When the reaction Ni(Me-amd)2(g) + H2(g) → Ni(s) + 4 HCN(g) + 4 CH4(g) (Me-amd: N,N'-dimethylacetamidinate) is calculated with r²SCAN+rVV10//rev-vdW-DF2 (remark: this method missed its lab check, putting depositions too far uphill), the ΔE_rxn (electronic) is 2.65 eV, the Gibbs free energy change at 200 °C for gaseous reactants and products each at 1 bar is -2.04 eV, the Gibbs free energy change at 300 °C for gaseous reactants and products each at 1 bar is -2.93 eV and the Gibbs free energy change at 400 °C for gaseous reactants and products each at 1 bar is -3.81 eV. When the reaction 13/5 Ti5Si3(s) + SiH4(g) → 11/5 Ti5Si4(s) + 2 TiH2(s) is calculated with r²SCAN+rVV10//rev-vdW-DF2 (remark: not checked against measurements), the ΔE_rxn (electronic) is -3.14 eV, the Gibbs free energy change at 200 °C for gaseous reactants and products each at 1 bar is -2.07 eV, the Gibbs free energy change at 300 °C for gaseous reactants and products each at 1 bar is -1.87 eV and the Gibbs free energy change at 400 °C for gaseous reactants and products each at 1 bar is -1.66 eV. When the reaction 3 MoBr4(g) + 13 SiCl4(g) + 8 H2(g) → Mo3Si(s) + 12 SiBrCl3(g) + 16 HCl(g) is calculated with optB88-vdW//rev-vdW-DF2 (remark: this method missed its lab check, putting depositions too far uphill), the ΔE_rxn (electronic) is 6.18 eV, the Gibbs free energy change at 200 °C for gaseous reactants and products each at 1 bar is 2.92 eV, the Gibbs free energy change at 300 °C for gaseous reactants and products each at 1 bar is 2.22 eV and the Gibbs free energy change at 400 °C for gaseous reactants and products each at 1 bar is 1.53 eV. When the reaction MoH2Cp2(g) + 26/3 O3(g) → Mo(s) + 10 CO2(g) + 6 H2O(g) is calculated with rev-vdW-DF2 (remark: this method missed its lab check, putting depositions too far uphill), the ΔE_rxn (electronic) is -66.39 eV, the Gibbs free energy change at 200 °C for gaseous reactants and products each at 1 bar is -70.07 eV, the Gibbs free energy change at 300 °C for gaseous reactants and products each at 1 bar is -70.96 eV and the Gibbs free energy change at 400 °C for gaseous reactants and products each at 1 bar is -71.83 eV. We ran RPBE//rev-vdW-DF2 on the reaction HfCpCl3(g) + SiH3CH3(g) → HfSi(s) + 8/7 CpH(g) + 2/7 CH4(g) + 3 HCl(g) (remark: this method missed its lab check, putting depositions too far uphill) and found that its ΔE_rxn (electronic) is 4.28 eV, its Gibbs free energy change at 200 °C for gaseous reactants and products each at 1 bar is 2.80 eV, its Gibbs free energy change at 300 °C for gaseous reactants and products each at 1 bar is 2.51 eV and its Gibbs free energy change at 400 °C for gaseous reactants and products each at 1 bar is 2.23 eV. We ran RPBE//rev-vdW-DF2 on the reaction 7 Al(CH3CH(CH2)CH3)3(g) + ZrCl4(g) → ZrAl3(s) + 4 Al(CH3CH(CH2)CH3)2Cl(g) + 13 CH3C(CH2)CH3(g) + 13/2 H2(g) (remark: this method missed its lab check, putting depositions too far uphill) and found that its ΔE_rxn (electronic) is 4.81 eV, its Gibbs free energy change at 200 °C for gaseous reactants and products each at 1 bar is -8.04 eV, its Gibbs free energy change at 300 °C for gaseous reactants and products each at 1 bar is -10.33 eV and its Gibbs free energy change at 400 °C for gaseous reactants and products each at 1 bar is -12.63 eV. We ran r²SCAN+rVV10//rev-vdW-DF2 on the reaction Ir(EtCp)(chd)(g) + 1/12 CH3OH(g) → Ir(s) + 13/6 chd(g) + 1/12 CO(g) (chd: 1,3-cyclohexadiene) (remark: this method missed its lab check, putting depositions too far uphill) and found that its ΔE_rxn (electronic) is 0.28 eV, its Gibbs free energy change at 200 °C for gaseous reactants and products each at 1 bar is -0.72 eV, its Gibbs free energy change at 300 °C for gaseous reactants and products each at 1 bar is -0.91 eV and its Gibbs free energy change at 400 °C for gaseous reactants and products each at 1 bar is -1.10 eV. When the reaction 27 HfSi(s) + Hf(CH3O)(MeCp)2(CH3)(g) → 27/2 HfSi2(s) + 1/2 HfO2(s) + 14 HfC(s) + 10 H2(g) is calculated with RPBE//rev-vdW-DF2 (remark: this method missed its lab check, putting depositions too far uphill), the ΔE_rxn (electronic) is -2.41 eV, the Gibbs free energy change at 200 °C for gaseous reactants and products each at 1 bar is -9.72 eV, the Gibbs free energy change at 300 °C for gaseous reactants and products each at 1 bar is -10.68 eV and the Gibbs free energy change at 400 °C for gaseous reactants and products each at 1 bar is -11.70 eV. When the reaction WO2Cl2(g) + 1/2 CH3CH2OH(g) → W(s) + CO2(g) + 2 HCl(g) + 1/2 H2O(g) is calculated with r²SCAN+rVV10//rev-vdW-DF2 (remark: this method missed its lab check, putting depositions too far uphill), the ΔE_rxn (electronic) is 1.96 eV, the Gibbs free energy change at 200 °C for gaseous reactants and products each at 1 bar is 0.60 eV, the Gibbs free energy change at 300 °C for gaseous reactants and products each at 1 bar is 0.36 eV and the Gibbs free energy change at 400 °C for gaseous reactants and products each at 1 bar is 0.11 eV. We ran RPBE//rev-vdW-DF2 on the reaction Sc(Me-amd)Cp2(g) + SiH4(g) → ScSi(s) + 5/2 CpH(g) + 3/2 HCN(g) + 13/4 H2(g) + 1/4 N2(g) (Me-amd: N,N'-dimethylacetamidinate) (remark: this method missed its lab check, putting depositions too far uphill) and found that its ΔE_rxn (electronic) is 4.75 eV, its Gibbs free energy change at 200 °C for gaseous reactants and products each at 1 bar is 0.59 eV, its Gibbs free energy change at 300 °C for gaseous reactants and products each at 1 bar is -0.15 eV and its Gibbs free energy change at 400 °C for gaseous reactants and products each at 1 bar is -0.89 eV. When the reaction 3 Ni(dmap)2(g) + 1/2 [AlCl3]2(g) + 3/2 H2(g) → Ni3Al(s) + 3 Hdmap(g) + 3 CH3N(CH3)CH2C(CH3)O(g) + 3 HCl(g) (Hdmap: 1-dimethylamino-2-propanol, dmap: 1-dimethylamino-2-propoxide) is calculated with r²SCAN+rVV10//rev-vdW-DF2 (remark: this method missed its lab check, putting depositions too far uphill), the ΔE_rxn (electronic) is 3.26 eV, the Gibbs free energy change at 200 °C for gaseous reactants and products each at 1 bar is -1.24 eV, the Gibbs free energy change at 300 °C for gaseous reactants and products each at 1 bar is -2.12 eV and the Gibbs free energy change at 400 °C for gaseous reactants and products each at 1 bar is -2.99 eV. We ran r²SCAN+rVV10//rev-vdW-DF2 on the reaction Cu(hfac)(cod)(g) + AlH3(N(CH3)3)(g) → Cu(s) + AlH2(hfac)(g) + cod(g) + N(CH3)3(g) + 1/2 H2(g) (cod: 1,5-cyclooctadiene, hfac: hexafluoroacetylacetonate) (remark: this method missed its lab check, putting depositions too far uphill) and found that its ΔE_rxn (electronic) is -0.90 eV, its Gibbs free energy change at 200 °C for gaseous reactants and products each at 1 bar is -2.07 eV, its Gibbs free energy change at 300 °C for gaseous reactants and products each at 1 bar is -2.29 eV and its Gibbs free energy change at 400 °C for gaseous reactants and products each at 1 bar is -2.51 eV.